1. Na2V2Br5Cl (space group Amm2): LDA (remark: not the ground state) net spin moment 0.60 μB per atom